Within r2SCAN, SrPuN2 [R-3m] is found to have an occupation n_6d per Pu atom of 1.7, a DOS-weighted average of E − E_VBM over occupied Pu 6d states of -2.77 eV, an occupation n_5f per Pu atom of 5.0, a DOS-weighted average of E − E_VBM over occupied Pu 5f states of -1.23 eV, an occupation n_2p per N atom of 4.1 and a DOS-weighted average of E − E_VBM over occupied N 2p states of -2.42 eV.

the radium lutetium tantalum oxide Ra2LuTaO6 [Fm-3m] was studied in r2SCAN, where its occupation n_5d per Lu atom equals 1.3, its DOS-weighted average of E − E_VBM over occupied Lu 5d states equals -2.53 eV, its occupation n_4f per Lu atom equals 14, its DOS-weighted average of E − E_VBM over occupied Lu 4f states equals -1.62 eV, its occupation n_5d per Ta atom equals 2.4 and its DOS-weighted average of E − E_VBM over occupied Ta 5d states equals -3.15 eV.

the lead zirconium oxide PbZrO3 [Amm2] was studied in r2SCAN, where its occupation n_2p per O atom equals 4.9 and its DOS-weighted average of E − E_VBM over occupied O 2p states equals -2.17 eV.

Within r2SCAN+rVV10, the barium strontium yttrium selenide Ba2SrYSe4 [P2/m] is found to have an occupation n_5p per Ba atom of 6.0, a centre of gravity of the occupied Ba 5p states with respect to the Fermi energy of -14.54 eV, an occupation n_4d per Y atom of 1.9, an occupation n_4p per Se atom of 5.2 and a centre of gravity of the occupied Se 4p states with respect to the Fermi energy of -4.02 eV.

the Y-Ir-Ga-Al compound YIrGaAl4 [P4/mmm] was studied in r2SCAN, where its occupation n_4d per Y atom equals 2.6, its centre of gravity of the occupied Y 4d states with respect to the Fermi energy equals -2.78 eV, its occupation n_5d per Ir atom equals 8.2, its centre of gravity of the occupied Ir 5d states with respect to the Fermi energy equals -3.95 eV, its occupation n_4s per Ga atom equals 1.0 and its centre of gravity of the occupied Ga 4s states with respect to the Fermi energy equals -6.62 eV.

the cesium silver mercury bromide Cs2AgHgBr5 [Cmc2_1] was studied in r2SCAN+rVV10, where its occupation n_5p per Cs atom equals 6.0, its DOS-weighted average of E − E_VBM over occupied Cs 5p states equals -6.96 eV, its occupation n_4d per Ag atom equals 9.9, its DOS-weighted average of E − E_VBM over occupied Ag 4d states equals -1.92 eV, its occupation n_5d per Hg atom equals 10 and its DOS-weighted average of E − E_VBM over occupied Hg 5d states equals -5.83 eV.

Within r2SCAN, LiNbO3-type ZnSnO3 [R3c] is found to have an occupation n_3d per Zn atom of 10, a DOS-weighted average of E − E_VBM over occupied Zn 3d states of -4.13 eV, an occupation n_5s per Sn atom of 0.6, a DOS-weighted average of E − E_VBM over occupied Sn 5s states of -6.54 eV, an occupation n_5p per Sn atom of 0.9 and a DOS-weighted average of E − E_VBM over occupied Sn 5p states of -4.08 eV.

Within r2SCAN+rVV10, C2H8Cl3CuN [P-1] is found to have an occupation n_2p per N atom of 3.4, a DOS-weighted average of E − E_VBM over occupied N 2p states of -7.46 eV, an occupation n_1s per H atom of 0.6, a DOS-weighted average of E − E_VBM over occupied H 1s states of -5.61 eV, an occupation n_3d per Cu atom of 9.4 and a DOS-weighted average of E − E_VBM over occupied Cu 3d states of -2.08 eV.

the tantalum niobium ruthenium boride TaNb2Ru5B2 [P4/mbm] was studied in r2SCAN, where its occupation n_2p per B atom equals 2.4 and its centre of gravity of the occupied B 2p states with respect to the Fermi energy equals -4.71 eV.

the barium platinum germanide BaPt5Ge3 [Cmcm] was studied in r2SCAN, where its occupation n_5p per Ba atom equals 6.0, its centre of gravity of the occupied Ba 5p states with respect to the Fermi energy equals -13.48 eV, its occupation n_5d per Pt atom equals 9.0, its centre of gravity of the occupied Pt 5d states with respect to the Fermi energy equals -3.58 eV, its occupation n_4s per Ge atom equals 1.5 and its centre of gravity of the occupied Ge 4s states with respect to the Fermi energy equals -9.40 eV.

Within r2SCAN, the ruthenium bismuth arsenide RuBiAs [P2_1/c] is found to have an occupation n_4d per Ru atom of 7.5, a centre of gravity of the occupied Ru 4d states with respect to the Fermi energy of -2.21 eV, an occupation n_6s per Bi atom of 1.8, a centre of gravity of the occupied Bi 6s states with respect to the Fermi energy of -10.73 eV, an occupation n_6p per Bi atom of 3.0 and a centre of gravity of the occupied Bi 6p states with respect to the Fermi energy of -2.70 eV.

Within r2SCAN+rVV10, NaTl2SbCl6 [P2_1/c] is found to have an occupation n_6s per Tl atom of 2.0, a DOS-weighted average of E − E_VBM over occupied Tl 6s states of -3.20 eV, an occupation n_6p per Tl atom of 0.7, an occupation n_5s per Sb atom of 2.0, a DOS-weighted average of E − E_VBM over occupied Sb 5s states of -6.88 eV and an occupation n_5p per Sb atom of 1.9.

Within r2SCAN+rVV10, C26H24N2O10S2Zn [P-1] is found to have an occupation n_2p per C atom of 2.7, a DOS-weighted average of E − E_VBM over occupied C 2p states of -5.07 eV, an occupation n_2p per O atom of 4.7, a DOS-weighted average of E − E_VBM over occupied O 2p states of -3.38 eV, an occupation n_3p per S atom of 2.7 and a DOS-weighted average of E − E_VBM over occupied S 3p states of -4.37 eV.

Y2Ni4GeSi3 [P-4m2] was studied in r2SCAN, where its occupation n_4d per Y atom equals 2.2, its centre of gravity of the occupied Y 4d states with respect to the Fermi energy equals -2.91 eV, its occupation n_3d per Ni atom equals 8.9, its centre of gravity of the occupied Ni 3d states with respect to the Fermi energy equals -2.38 eV, its occupation n_4s per Ge atom equals 1.4 and its centre of gravity of the occupied Ge 4s states with respect to the Fermi energy equals -9.55 eV.

Within r2SCAN, the Cu-Au-Al compound Cu2Au6Al [Fmmm] is found to have an occupation n_3d per Cu atom of 9.8, a centre of gravity of the occupied Cu 3d states with respect to the Fermi energy of -2.64 eV, an occupation n_5d per Au atom of 9.7, a centre of gravity of the occupied Au 5d states with respect to the Fermi energy of -4.84 eV, an occupation n_3p per Al atom of 2.6 and a centre of gravity of the occupied Al 3p states with respect to the Fermi energy of -4.72 eV.

the Ir-In-Ga compound IrInGa [Pnma] was studied in r2SCAN, where its occupation n_5d per Ir atom equals 8.1, its centre of gravity of the occupied Ir 5d states with respect to the Fermi energy equals -2.77 eV, its occupation n_5s per In atom equals 1.0, its centre of gravity of the occupied In 5s states with respect to the Fermi energy equals -5.93 eV, its occupation n_5p per In atom equals 1.9 and its centre of gravity of the occupied In 5p states with respect to the Fermi energy equals -4.05 eV.

Within r2SCAN, the Zr-Ni-Bi compound Zr3Ni4Bi4 [I-42m] is found to have an occupation n_6p per Bi atom of 3.7 and a DOS-weighted average of E − E_VBM over occupied Bi 6p states of -2.95 eV.

Within r2SCAN, double perovskite Sr2LuNbO6 is found to have an occupation n_5d per Lu atom of 1.3, a DOS-weighted average of E − E_VBM over occupied Lu 5d states of -2.43 eV, an occupation n_4f per Lu atom of 14, a DOS-weighted average of E − E_VBM over occupied Lu 4f states of -1.28 eV, an occupation n_4d per Nb atom of 2.5 and a DOS-weighted average of E − E_VBM over occupied Nb 4d states of -3.40 eV.

Within r2SCAN, the strontium iridium fluoride SrIrF6 [R-3] is found to have an occupation n_5d per Ir atom of 6.4, a DOS-weighted average of E − E_VBM over occupied Ir 5d states of -3.28 eV, an occupation n_2p per F atom of 5.6 and a DOS-weighted average of E − E_VBM over occupied F 2p states of -4.56 eV.

Within r2SCAN+rVV10, K4AuBr2Cl [P2/m] is found to have an occupation n_3p per Cl atom of 5.8 and a DOS-weighted average of E − E_VBM over occupied Cl 3p states of -1.90 eV.

Within r2SCAN, ordered TiMnIrGe0.5Si0.5 [P-4m2] is found to have an occupation n_4s per Ge atom of 1.3, a DOS-weighted average of E − E_VBM over occupied Ge 4s states of -10.63 eV, an occupation n_4p per Ge atom of 3.1, a DOS-weighted average of E − E_VBM over occupied Ge 4p states of -5.06 eV, an occupation n_3p per Si atom of 3.0 and a DOS-weighted average of E − E_VBM over occupied Si 3p states of -5.04 eV.

Within r2SCAN, the vanadium cobalt silicide VCo6Si [P4/mmm] is found to have an occupation n_3d per V atom of 3.9, a centre of gravity of the occupied V 3d states with respect to the Fermi energy of -2.81 eV, an occupation n_3d per Co atom of 7.8, a centre of gravity of the occupied Co 3d states with respect to the Fermi energy of -2.71 eV, an occupation n_3p per Si atom of 3.2 and a centre of gravity of the occupied Si 3p states with respect to the Fermi energy of -5.08 eV.

Within r2SCAN, the Ni-Pd-Sn compound NiPd6Sn [P4/mmm] is found to have an occupation n_5p per Sn atom of 2.4 and a centre of gravity of the occupied Sn 5p states with respect to the Fermi energy of -4.29 eV.

Sr6AsN2I3 [C2/m] was studied in r2SCAN+rVV10, where its occupation n_5p per I atom equals 5.7 and its DOS-weighted average of E − E_VBM over occupied I 5p states equals -3.50 eV.